First-principles data

GaN(0001) with adsorbed H, neutral C atom on N's site, three-quarters of the surface atoms H-terminated, A = 1.05 nm² per cell
functional: RPBE//r2SCAN+rVV10
remark: r2SCAN+rVV10 missed its lab check; the polar slab has an unscreened field
subsurface segregation energy from layer 6 to layer 2, negative if favored: -0.25 eV
segregation energy from the sixth to the fourth atomic layer, negative if favourable: -0.10 eV